Calculated properties

rev-vdW-DF2 run on Ru(CH3C(O)CHC(CH2)O)(acac)(CO)2 adsorbed on Ru(0001), acac: acetylacetonate finished: net Bader charge on the adsorbate = -1.55 e, work function change on adsorption (one adsorbate per 1.59 nm²) = -0.81 eV, highest harmonic wavenumber of the adsorbate = 3133 cm-1
rev-vdW-DF2 run on MoO₂(CH₃)Cl adsorbed on the Mo (321) facet finished: net Bader charge on the adsorbate = -2.22 e, work function change on adsorption (one adsorbate per 1.11 nm²) = -0.05 eV, highest harmonic wavenumber of the adsorbate = 2971 cm-1